{"formula": "Sn2GeP4", "sg": "P21/m", "xc": "GGA-PBE", "energy of formation [eV per atom]": 0.2}